## Au3PtTh2 (space group P-6m2)
r²SCAN+rVV10 results
average DOS within approximately ±0.2 eV of the Fermi level: 0.692 states/eV per atom

## AgF2HLi2 (space group P-3m1), -1.5% (0001) biaxial strain
DFT (PBEsol) results
average DOS within approximately ±0.2 eV of the Fermi level: 0.089 states/eV per atom
energy difference ΔE with respect to the unstrained lattice: 1.786 meV atom⁻¹
average in-plane stress (σ_xx + σ_yy)/2 (tensile > 0): -1.967 GPa

## NPSr2Tl2 (space group Pmmm), pressurized to 1 GPa
DFT (PBE) results
average DOS within approximately ±0.2 eV of the Fermi level: 0.464 states/eV per atom

## HfTiNi2Si4 (space group Pm), +2% uniaxial strain along [100], other dimensions held
DFT (PBEsol) results
average DOS within approximately ±0.2 eV of the Fermi level: 0.570 states/eV per atom

## YCuCoP2 (space group I-4m2), -1.5% uniaxial strain along [001]
rSCAN results
average DOS within approximately ±0.2 eV of the Fermi level: 0.327 states/eV per atom

## IMn2P (space group P3m1)
DFT (PBEsol) results
remark: not the ground state
average DOS within approximately ±0.2 eV of the Fermi level: 0.858 states/eV per atom
mean Fermi velocity ⟨v_F⟩: 2.227 10⁵ m/s
spin polarization P close to the Fermi level: -40.34 %
maximum local spin moment: 3.902 μB

## AlAu2Li4Pb (space group R3m)
DFT (PBE) results
average DOS within approximately ±0.2 eV of the Fermi level: 0.290 states/eV per atom

## HfTe4W (space group P3m1)
DFT (r2SCAN) results
average DOS within approximately ±0.2 eV of the Fermi level: 0.304 states/eV per atom

## Hg2PdZn (space group Pmm2), -3% (001) biaxial strain
DFT (PBE) results
average DOS within approximately ±0.2 eV of the Fermi level: 0.338 states/eV per atom

## C3Nb2SiTa2 (space group R3m), uniaxial [0001] strain of +1.5%, laterally clamped
DFT (r2SCAN) results
average DOS within approximately ±0.2 eV of the Fermi level: 0.492 states/eV per atom

## C4Nb3Ta (space group P-6m2)
revPBE results
remark: doubtful
average DOS within approximately ±0.2 eV of the Fermi level: 0.429 states/eV per atom

## PtReSe4 (space group P2/m)
r²SCAN+rVV10 results
average DOS within approximately ±0.2 eV of the Fermi level: 0.542 states/eV per atom

## CMoSiTa (space group R3m)
DFT (PBE) results
average DOS within approximately ±0.2 eV of the Fermi level: 0.801 states/eV per atom
mean Fermi velocity ⟨v_F⟩: 3.725 10⁵ m/s

## HgSeSnTe (space group Pmm2), uniaxial [010] strain of +1.5%
DFT (PBEsol) results
average DOS within approximately ±0.2 eV of the Fermi level: 0.228 states/eV per atom
mean Fermi velocity ⟨v_F⟩: 7.206 10⁵ m/s
energy difference ΔE with respect to the unstrained lattice: 1.379 meV atom⁻¹
uniaxial normal stress (compression negative): 1.175 GPa

## B2 InLa
DFT (LDA) results
average DOS within approximately ±0.2 eV of the Fermi level: 0.634 states/eV per atom
mean Fermi velocity ⟨v_F⟩: 3.141 10⁵ m/s
Hill shear modulus: 21.63 GPa
VRH Young's modulus: 57.85 GPa
C11: 69.59 GPa
C12: 53.92 GPa

## AsIrSc (space group P-62m)
DFT (PBEsol) results
average DOS within approximately ±0.2 eV of the Fermi level: 0.574 states/eV per atom
Hill shear modulus: 80.50 GPa
VRH Young's modulus: 209.9 GPa
C11: 310.9 GPa
C12: 125.1 GPa
C13: 118.9 GPa

## CoIrNiSi6 (space group P3m1)
DFT (PBEsol) results
average DOS within approximately ±0.2 eV of the Fermi level: 0.240 states/eV per atom

## L11 PdPt (space group R-3m)
DFT (r2SCAN) results
average DOS within approximately ±0.2 eV of the Fermi level: 1.773 states/eV per atom
mean Fermi velocity ⟨v_F⟩: 3.506 10⁵ m/s

## Ga2TeS (space group P4/mmm), at 4 GPa
DFT (PBE) results
average DOS within approximately ±0.2 eV of the Fermi level: 0.302 states/eV per atom
mean Fermi velocity ⟨v_F⟩: 9.689 10⁵ m/s

## AlB2-type NbB2 (space group P6/mmm), +2% uniaxial strain along [0001], other dimensions held
DFT (LDA) results
average DOS within approximately ±0.2 eV of the Fermi level: 0.353 states/eV per atom
mean Fermi velocity ⟨v_F⟩: 8.127 10⁵ m/s

## Ge6PbSn (space group Pm), +1% (100) biaxial strain
DFT (PBE) results
remark: doubtful
average DOS within approximately ±0.2 eV of the Fermi level: 0.113 states/eV per atom

## AgAlMo3Nb3 (space group Pmm2)
DFT (PBE) results
average DOS within approximately ±0.2 eV of the Fermi level: 1.086 states/eV per atom

## RbLi2BaSe4 (space group I4mm)
DFT (PBEsol) results
remark: doubtful
average DOS within approximately ±0.2 eV of the Fermi level: 0.233 states/eV per atom

## CaSe6Sn2Sr (space group Fm-3m)
DFT (r2SCAN) results
average DOS within approximately ±0.2 eV of the Fermi level: 0.478 states/eV per atom
relative energy vs. the Imm2 polymorph: 247.2 meV atom⁻¹

## Ba3Bi2Sr (space group Immm)
r²SCAN+rVV10 results
average DOS within approximately ±0.2 eV of the Fermi level: 0.394 states/eV per atom

## Ag2ZnPbS4 (space group I-42m)
MS2 results
remark: doubtful
average DOS within approximately ±0.2 eV of the Fermi level: 0.088 states/eV per atom

## potassium tetrafluoroargentate(II) (space group Cmmm)
DFT (PBEsol) results
remark: doubtful: it relaxed to a cell whose proportions differ from the given one's by over 8%
average DOS within approximately ±0.2 eV of the Fermi level: 0.894 states/eV per atom

## HfN4TiZr2 (space group P2/m)
WC results
average DOS within approximately ±0.2 eV of the Fermi level: 0.385 states/eV per atom

## Pb2Th (space group P4/nmm)
DFT (PBEsol) results
average DOS within approximately ±0.2 eV of the Fermi level: 0.633 states/eV per atom

## PtCoNiSi6 (space group P3m1), at 4.5 GPa
DFT (r2SCAN) results
average DOS within approximately ±0.2 eV of the Fermi level: 0.145 states/eV per atom

## C2Hf2TaV (space group Cm)
DFT (PBEsol) results
average DOS within approximately ±0.2 eV of the Fermi level: 0.661 states/eV per atom

## zirconium ditelluride (space group P-3m1)
DFT (LDA) results
average DOS within approximately ±0.2 eV of the Fermi level: 0.343 states/eV per atom
mean Fermi velocity ⟨v_F⟩: 5.320 10⁵ m/s